r2SCAN+rVV10 gives W_Si at the coincidence-site interface between C54 TiSi<sub>2</sub>(001) and bilayer graphene (most stable site, one solute atom per 0.59 nm², matched at 1:4 surface cells, rotated by 0.1°, graphene strained by -2.8% and -3.4%, with a the shortest axis and c the longest) (remark: an idealized interface, with no sites tried inside the graphene) a d<sub>min</sub>(W-Si) at the W solute of 2.44 Å, a d<sub>min</sub>(W-Ti) at the W solute of 2.70 Å, a Bader charge of the W solute of -0.14 e and a volume of the Voronoi polyhedron around the W solute of 16.5 Å3.